Calculated properties

tetragonal TiMoSn(110) (I4/mmm), film 6.7 angstroms in thickness / r2SCAN / electron work function: 4.46 eV
tetragonal IrPt8(110) (I4/mmm), film 5.9 angstroms in thickness / r2SCAN+SOC / electron work function: 5.61 eV
rhombohedral SrRhZnIn(11-20) (R3m), film 6.6 angstroms in thickness / PBEsol / electron work function: 3.47 eV
orthorhombic CrRu2(010) (Pnma), film 6.0 angstroms in thickness / PBEsol / electron work function: 4.88 eV
tetragonal CrP(100) (I41md), film 9.0 angstroms in thickness / LDA (remark: doubtful) / electron work function: 4.56 eV
rhombohedral CoPt2Ni(11-20) (R-3m), film 5.3 angstroms in thickness / HISS / electron work function: 4.60 eV
Ni6GaAl5 (Cmmm), (010) surface, 12.2 Å film / PBEsol / electron work function: 4.80 eV
hexagonal V2CGe(11-20) (P63/mmc), film 4.5 angstroms in thickness / HSEsol / electron work function: 4.34 eV
monoclinic NbTi2Sn2S10 (C2/m), sheet, 1 layer thick / r2SCAN+D3(BJ) / electron work function: 5.89 eV
tetragonal TiTa8(100) (I4/mmm), film 4.9 angstroms in thickness / r2SCAN / electron work function: 3.70 eV
YScRuAg (P4mm), (110) surface, 7.0 Å film / TASK / electron work function: 3.24 eV
YPt4Ge, (001) film, about 14 Å thick (on the ordered crystal's own axes), with Sc for the outermost Y / HSE06 / electron work function: 4.33 eV
CoAu5 (P4/mmm), (110) surface, 8.1 Å film / HSE12s (remark: doubtful) / electron work function: 4.83 eV
tetragonal FeCo2Al3(110) (P4/mmm), film 4.0 angstroms in thickness / GAM (remark: doubtful) / electron work function: 4.44 eV
NbPd2, (010) film, thickness ~10 Å, Pt replacing the outermost Pd atoms / PBEsol / electron work function: 4.75 eV
Sc4PtNi3 (R-3m), (11-20) surface, 8.9 Å film / r2SCAN+rVV10 / electron work function: 3.65 eV